Calculated properties

crystal, system, theory, remark, result
Ni(iPr-dad)2 adsorbed on Al/Ni-terminated NiAl(110) precovered with 8.5 H per nm², "1.64 nm² cell, iPr-dad: 1,4-diisopropyl-1,4-diazabutadiene", rev-vdW-DF2, this method missed its lab check on clean surfaces, ΔE_ads (negative for stable adsorption) -1.00 eV; change in E_ads with respect to the pristine surface (positive = less strongly bound) 0.17 eV
Co(CO)₃(NO) adsorbed on H-precovered (8.1 nm⁻²) Si-terminated CoSi₂(111), in-plane cell area 1.12 nm², rev-vdW-DF2, this method missed its lab check on clean surfaces; the layer rearranges into a lower form than its reference, ΔE_ads (negative for stable adsorption) -0.41 eV; change in E_ads with respect to the pristine surface (positive = less strongly bound) -0.02 eV
CH3OH adsorbed on Mo(321) precovered with 10.8 F per nm², 1.11 nm² cell, RPBE//rev-vdW-DF2, the same calculation in rev-vdW-DF2 missed its lab check on clean surfaces, ΔE_ads (negative for stable adsorption) 0.14 eV; change in E_ads with respect to the pristine surface (positive = less strongly bound) 0.59 eV
H₂O coadsorbed with acac on Ir(211) (acac preadsorbed at 1.6 nm⁻²), "1.82 nm² cell, acac: acetylacetonate", r2SCAN+rVV10//rev-vdW-DF2, the same calculation in rev-vdW-DF2 missed its lab check on clean surfaces; the layer rearranges into a lower form than its reference; the search may have missed a lower arrangement of the layer, ΔE_ads (negative for stable adsorption) -1.00 eV
ZrCl₄ on clean tetragonal SrTiO₃(001) with an outermost TiO₂ layer, "not dissociated, surface concentration 0.83E14 cm-2", HSE06-D3//r2SCAN+rVV10, not checked against measurements; the real surface's reconstruction is left out, binding energy to the surface (negative if bound) -5.91 eV
"HfCp(NMe2)3 adsorbed on GaN(0001), with OH on three in four of the top Ga atoms and H2O on the rest", "coverage 0.95 per nm², intact", HSE06-D3//r2SCAN+rVV10, "not checked against measurements; the slab has an unscreened polarization field; the surface is metastable, as it has a lower form", binding energy to the surface (negative if bound) -0.81 eV
CH₃NCH₂ adsorbed on the Al-terminated Al₃Ta(110) surface precovered with 17.2 Al atoms/nm², in-plane cell area 1.4 nm², RPBE//rev-vdW-DF2, the same calculation in rev-vdW-DF2 missed its lab check on clean surfaces; the surface itself rearranges, ΔE_ads (negative for stable adsorption) -0.71 eV; change in E_ads with respect to the pristine surface (positive = less strongly bound) -0.05 eV
Pt(111) with adsorbed BH₃, -, rev-vdW-DF2, this method missed its lab check, ΔE_ads (negative for stable adsorption) -2.38 eV
"adsorbed SiH₃CH₃ on NiSi(111) (mixed Ni/Si termination, 2.6 Si/nm² preadsorbed)", in-plane cell area 1.16 nm², r2SCAN+rVV10//rev-vdW-DF2, the same calculation in rev-vdW-DF2 missed its lab check on clean surfaces, ΔE_ads (negative for stable adsorption) -0.31 eV; change in E_ads with respect to the pristine surface (positive = less strongly bound) 0.11 eV
Ru(EtCp)(dmpd) adsorbed on Ru(10-15) precovered with 5.9 O per nm², "1.69 nm² cell, dmpd: 2,4-dimethylpentadienyl", RPBE//rev-vdW-DF2, "the same calculation in rev-vdW-DF2 missed its lab check on clean surfaces; the layer rearranges into a higher form than its reference, and a lower one may exist; the search may have missed a lower arrangement of the layer", ΔE_ads (negative for stable adsorption) -0.36 eV; change in E_ads with respect to the pristine surface (positive = less strongly bound) 1.18 eV
MoCl5 adsorbed on bare hexagonal La2O3(0001), "coverage 0.83 per nm², intact", rev-vdW-DF2//r2SCAN+rVV10, not checked against measurements, binding energy to the surface (negative if bound) -3.06 eV
atomic I adsorbed on Ru/Si-terminated CsCl-type RuSi(110) precovered with 2.1 tmm per nm², "0.97 nm² cell, tmm: trimethylenemethane", optB88-vdW//rev-vdW-DF2, the same calculation in rev-vdW-DF2 missed its lab check on clean surfaces, ΔE_ads (negative for stable adsorption) -2.83 eV; change in E_ads with respect to the pristine surface (positive = less strongly bound) -0.16 eV
"bare Si(111)-(2×2) with adatoms and rest atoms, with adsorbed OH", "not dissociated, surface concentration 0.65E14 cm-2", RPBE-D3//r2SCAN+rVV10, "the same calculation in r2SCAN+rVV10 missed its lab check; the gap nearly closes, so it's sensitive to the cell and method", binding energy to the surface (negative if bound) -4.13 eV
TiBr4 adsorbed on Si-terminated C54-TiSi2(111) precovered with 17.6 H per nm², 1.36 nm² cell, r2SCAN+rVV10//rev-vdW-DF2, the same calculation in rev-vdW-DF2 missed its lab check on clean surfaces; the surface itself rearranges; an adsorbed state may be short-lived; the layer has a lower arrangement that the search missed; the search may have missed a lower arrangement of the layer; may include a further rebuilding of the surface, ΔE_ads (negative for stable adsorption) -0.53 eV
MgCp2 adsorbed on amorphous HfO2 with 6.7 F per nm², "coverage 0.84 per nm², intact", ωB97M-V//r2SCAN+rVV10, "not checked against measurements; partly dissociated, with a bond stretched by over 18%; one small patch, and a learned potential made the glass; the surface is metastable, as it has a lower form; a bond of the surface opens", binding energy to the surface (negative if bound) -1.48 eV
MoCl₅ adsorbed on the bare (100) facet of Cu, "not dissociated, surface concentration 0.99E14 cm-2", r2SCAN+rVV10, this method missed its lab check, binding energy to the surface (negative if bound) -4.44 eV
"AlMe2(OiPr) adsorbed on θ-TaN(0001), with a full layer of NH in the places of the next N", "not dissociated, surface concentration 1.12E14 cm-2", r2SCAN+rVV10, "not checked against measurements; an idealized termination; counts from the monomer, though the vapour can be largely dimers", binding energy to the surface (negative if bound) -1.27 eV
"Ti(NMe2)4 adsorbed on W(110), with half a layer of O in threefold hollows (2×1)", "not dissociated, surface concentration 0.88E14 cm-2", rev-vdW-DF2, "not checked against measurements; at best metastable, as a reacted form is lower in r2SCAN+rVV10", binding energy to the surface (negative if bound) -1.48 eV
atomic F adsorbed on Rh(111) precovered with 11.9 F per nm², 1.01 nm² cell, RPBE//rev-vdW-DF2, the same calculation in rev-vdW-DF2 missed its lab check on clean surfaces, ΔE_ads (negative for stable adsorption) -1.48 eV; change in E_ads with respect to the pristine surface (positive = less strongly bound) 1.75 eV
HBr on alpha-cristobalite SiO₂(101) bearing 4.9 surface Si-H bonds per nm², "not dissociated, surface concentration 0.61E14 cm-2", ωB97M-V//r2SCAN+rVV10, not checked against measurements, binding energy to the surface (negative if bound) -0.24 eV
"EtSH adsorbed on hydroxylated α-Al2O3(1-102), with 4.1 terminal OH and 4.1 bridging OH per nm²", "coverage 0.82 per nm², intact", HSE06-D3//r2SCAN+rVV10, "not checked against measurements; at best metastable, as a reacted form is lower in r2SCAN+rVV10", binding energy to the surface (negative if bound) -1.27 eV
NH2 adsorbed on β-Si3N4(10-10) with 4.5 NH2 and 4.5 NH per nm², "coverage 0.76 per nm², intact", rev-vdW-DF2//r2SCAN+rVV10, not checked against measurements, binding energy to the surface (negative if bound) -0.39 eV
SiH₂Cl₂ over fluorinated m-ZrO₂(001) (7.5 F_br per nm²), "not dissociated, surface concentration 0.93E14 cm-2", RPBE-D3//r2SCAN+rVV10, "not checked against measurements; at best metastable, as a reacted form is lower in r2SCAN+rVV10", binding energy to the surface (negative if bound) -0.48 eV
"ZnEt2 adsorbed on Ge(100)-(2×1), with one SH and one H on each dimer, and every SH on the same side of the row", "not dissociated, surface concentration 0.78E14 cm-2", r2SCAN+rVV10, "not checked against measurements; at best metastable, as a reacted form is lower in r2SCAN+rVV10", binding energy to the surface (negative if bound) -0.68 eV
Al(CH3)3 adsorbed on Al-terminated Al3Ti(110) precovered with 17.9 Ti per nm², 1.4 nm² cell, RPBE//rev-vdW-DF2, the same calculation in rev-vdW-DF2 missed its lab check on clean surfaces; the surface itself rearranges; the program warned about an electronic state; an adsorbed state may be short-lived; it may split as it lands, ΔE_ads (negative for stable adsorption) -1.99 eV
"Si₂Cl₆ on hydroxyl-covered β-Ga₂O₃(010), terminal OH density 5.8 nm⁻², bridging OH density 5.8 nm⁻²", "not dissociated, surface concentration 0.73E14 cm-2", rev-vdW-DF2//r2SCAN+rVV10, "not checked against measurements; partly dissociated, with a bond stretched by over 18%; at best metastable, as a reacted form is lower in r2SCAN+rVV10; a bond of the surface opens", binding energy to the surface (negative if bound) -0.99 eV
SiF2I2 adsorbed on Si-terminated ZrSi2(021) (axes c < a < b), -, optB88-vdW//rev-vdW-DF2, "the same calculation in rev-vdW-DF2 missed its lab check; some starts fell apart, so it may be short-lived", "ΔE_ads (negative for stable adsorption) -0.68 eV; reaction energy of formation from gaseous HF, SiH₄, HI and H₂ -4.58 eV"
atomic I adsorbed on Al-terminated D023-ZrAl3(110), -, r2SCAN+rVV10//rev-vdW-DF2, the same calculation in rev-vdW-DF2 missed its lab check, ΔE_ads (negative for stable adsorption) -3.16 eV; formation energy w.r.t. HI(g) + H₂(g) -2.07 eV
HF adsorbed on Si-terminated PtSi(011) (axes b < a < c) precovered with 5.7 F per nm², in-plane cell area 1.58 nm², rev-vdW-DF2, this method missed its lab check on clean surfaces; the surface itself rearranges; the layer rearranges into a lower form than its reference, ΔE_ads (negative for stable adsorption) -0.29 eV; change in E_ads with respect to the pristine surface (positive = less strongly bound) -0.06 eV
Pt(MeCp)Me3 adsorbed on a free monolayer of WSe2, "coverage 0.66 per nm², intact", HSE06-D3//r2SCAN+rVV10, not checked against measurements, binding energy to the surface (negative if bound) -0.92 eV
RuCp2 on bare TiC(100), "not dissociated, surface concentration 0.82E14 cm-2", vdW-DF2, the same calculation in r2SCAN+rVV10 missed its lab check, binding energy to the surface (negative if bound) -0.46 eV
"CHF3 adsorbed on bare Si0.5Ge0.5(100), with buckled dimers (p(2×2))", "coverage 0.82 per nm², intact", RPBE-D3//r2SCAN+rVV10, the same calculation in r2SCAN+rVV10 missed its lab check; one random arrangement of the alloy, binding energy to the surface (negative if bound) -0.15 eV